Simulation summary

the reaction Ir(cod)* + O* → Ir* + cyclo[CH(O)CH2CH2CHCHCH2CH2CH]* on Ir(100) (cod: 1,5-cyclooctadiene) was studied in harmonic transition-state theory on r2SCAN+rVV10//rev-vdW-DF2 (remark: the same calculation in rev-vdW-DF2 missed its lab check on barriers; only an estimate, as no saddle converged), where its 200 °C forward rate constant per site at unit coverages, log10(k/s⁻¹) equals -14.5, its 300 °C forward rate constant per site at unit coverages, log10(k/s⁻¹) equals -9.8, its 400 °C forward rate constant per site at unit coverages, log10(k/s⁻¹) equals -6.6 and its log10 of the backward rate constant in site⁻¹ s⁻¹ at 300 °C and unit coverages equals -1.6.